Computed values

1. Nb2N (P-31m), Li migration by the vacancy mechanism, on Nb's site, paired with a vacancy of Nb: RPBE on r²SCAN geometries (remark: not checked against measurements; activation energies built on it missed their lab check) migration energy in the (001) plane 3.01 eV, upper bound on the migration barrier for three-dimensional diffusion 3.48 eV, maximum saddle-point energy of the dopant-moving jumps, with the lowest dopant–vacancy pair as zero 1.34 eV
2. TaSi2 (P6222), Nb migration by the vacancy mechanism, on Ta's site, paired with a vacancy of Ta: optB86b-vdW on r²SCAN geometries (remark: not checked against measurements; an upper bound; activation energies built on it missed their lab check) migration barrier E_m (∥ [001]) 5.37 eV, upper bound on the migration barrier for three-dimensional diffusion 5.39 eV, maximum saddle-point energy of the dopant-moving jumps, with the lowest dopant–vacancy pair as zero 5.18 eV